Computed values

DFT-HSE06 predicts that SiTe (silicon monotelluride) (C2, #5) has a theoretical monolayer bandgap E<sub>g</sub> of 1.14 eV.
r2SCAN+U+rVV10 predicts that AuTiF<sub>6</sub> (P-1, #2) has a theoretical monolayer bandgap E<sub>g</sub> of 1.48 eV, a theoretical minimum vertical band gap of the free-standing layer of 1.52 eV and a theoretical monolayer band gap with spin-orbit coupling of 1.37 eV.
DFT-HSE06 predicts that Pb(AsF<sub>6</sub>)<sub>2</sub> (P-4m2, #115) has a theoretical monolayer bandgap E<sub>g</sub> of 7.53 eV.
DFT-HSE06 gives LaH<sub>2</sub>I (R-3m, #166) a theoretical monolayer bandgap E<sub>g</sub> of 3.04 eV.
r2SCAN+rVV10 gives ThBrCl<sub>3</sub> (Cmcm, #63) a theoretical monolayer bandgap E<sub>g</sub> of 3.57 eV, a theoretical minimum vertical band gap of the free-standing layer of 3.58 eV and a theoretical monolayer band gap with spin-orbit coupling of 3.51 eV.
DFT-HSE06 predicts that monoclinic PtVSe4 (Cm, No. 8) has a theoretical monolayer bandgap E<sub>g</sub> of 1.04 eV.
DFT-HSE06 gives AuSbTe (P2<sub>1</sub>/c, #14) a theoretical monolayer bandgap E<sub>g</sub> of 1.06 eV.
DFT-HSE06 predicts that CaPbBr<sub>4</sub> (P2/m, #10) has a theoretical monolayer bandgap E<sub>g</sub> of 4.25 eV.
DFT-HSE06 gives InGaSe<sub>3</sub> (Cmc2<sub>1</sub>, #36) a theoretical monolayer bandgap E<sub>g</sub> of 2.18 eV.
DFT-HSE06 gives SnSO<sub>4</sub> (stannous sulfate) (P-1, #2) a theoretical monolayer bandgap E<sub>g</sub> of 5.70 eV.
r2SCAN+rVV10 predicts that CoPd2Te6 (C2/m) has a theoretical monolayer bandgap E<sub>g</sub> of 0.00 eV.
DFT-HSE06 gives TlIn<sub>2</sub>PaCl<sub>8</sub> (P2/m, #10) a theoretical monolayer bandgap E<sub>g</sub> of 1.89 eV.
DFT-HSE06 gives As<sub>2</sub>OS<sub>2</sub> (P1, #1) a theoretical monolayer bandgap E<sub>g</sub> of 2.72 eV.
DFT-HSE06 predicts that Sn3O4 (P21/c) has a theoretical monolayer bandgap E<sub>g</sub> of 3.68 eV.
DFT-HSE06 predicts that Pb<sub>2</sub>SnAt<sub>6</sub> (C2/m, #12) has a theoretical monolayer bandgap E<sub>g</sub> of 2.28 eV.
DFT-HSE06 gives PbLa<sub>2</sub>I<sub>8</sub> (C2/m, #12) a theoretical monolayer bandgap E<sub>g</sub> of 2.88 eV.
DFT-HSE06 gives CeCdBr<sub>6</sub> (C2/m, #12) a theoretical monolayer bandgap E<sub>g</sub> of 2.32 eV.
r2SCAN+rVV10 predicts that Cu2PdF8 (C2/m) has a theoretical monolayer bandgap E<sub>g</sub> of 1.32 eV and a theoretical minimum vertical band gap of the free-standing layer of 1.33 eV.
r2SCAN+rVV10 gives NbNiSe2 (P21/c) a theoretical monolayer bandgap E<sub>g</sub> of 0.00 eV.
DFT-HSE06 predicts that NaTl2TaS4 (Pmn21) has a theoretical monolayer bandgap E<sub>g</sub> of 3.45 eV.
DFT-HSE06 gives BaNiCl<sub>5</sub> (Immm, #71) a theoretical monolayer bandgap E<sub>g</sub> of 1.50 eV.
r2SCAN+rVV10 predicts that SiTe<sub>2</sub> (silicon ditelluride) (P2<sub>1</sub>/c, #14) has a theoretical monolayer bandgap E<sub>g</sub> of 1.73 eV, a theoretical minimum vertical band gap of the free-standing layer of 1.73 eV and a theoretical monolayer band gap with spin-orbit coupling of 1.62 eV.
DFT-HSE06 gives IrAsS4 (C2/m) a theoretical monolayer bandgap E<sub>g</sub> of 1.37 eV.
DFT-HSE06 predicts that C7H8MnN4O3 (P-1) has a theoretical monolayer bandgap E<sub>g</sub> of 3.41 eV.
DFT-HSE06 predicts that USb<sub>2</sub>O<sub>6</sub> (C2/m, #12) has a theoretical monolayer bandgap E<sub>g</sub> of 3.79 eV.
r2SCAN+rVV10 predicts that In<sub>2</sub>Se<sub>3</sub> (indium(III) selenide) (C2/m, #12) has a theoretical monolayer bandgap E<sub>g</sub> of 1.24 eV and a theoretical minimum vertical band gap of the free-standing layer of 1.44 eV.
r2SCAN+rVV10 gives LaFeB (P4/nmm, #129) a theoretical monolayer bandgap E<sub>g</sub> of 0.00 eV.
DFT-HSE06 gives Nb<sub>3</sub>SeI<sub>3</sub>Br<sub>4</sub> (P3m1, #156) a theoretical monolayer bandgap E<sub>g</sub> of 1.61 eV.
DFT-HSE06 gives SrCl<sub>2</sub>·2H<sub>2</sub>O (C2/c, #15) a theoretical monolayer bandgap E<sub>g</sub> of 6.01 eV.
DFT-HSE06 predicts that orthorhombic Ti2I3Br (Pmn21, orthorhombic) has a theoretical monolayer bandgap E<sub>g</sub> of 2.53 eV.
DFT-HSE06 gives K2Sn(SH)6 (R-3) a theoretical monolayer bandgap E<sub>g</sub> of 3.80 eV.
DFT-HSE06 predicts that Sc<sub>2</sub>Te<sub>3</sub> (scandium(III) telluride) (R-3m, #166) has a theoretical monolayer bandgap E<sub>g</sub> of 1.25 eV.